DFT results

Task: estimate the r2SCAN on r2SCAN+rVV10 geometries result for a surface Ta atom (bonded to 5 N, and to N of the adsorbate; 0.3 Å below the adsorbate-free surface's top heavy atom; Ta-N 2.21 to 2.48 Å, Ta-adsorbate N 1.99 Å; one of 2 alike) beside reacted W(NtBu)2(NMe2)2 (split into C10H24N3W (on N and Ta) and C2H6N (on Ta)) on bare cubic TaN(100), distorted (coverage 0.65 per nm²) (remark: the thin slab distorts; the surface is metastable, as it has a lower form; other products may be lower).
Answer: ground-state partial charge on Ta from Bader analysis 2.02 e, Bader charge of Ta with the core hole (hole charge included) 1.59 e and initial-state ΔBE(Ta 4f7/2) range across like atoms (max − min) 0.20 eV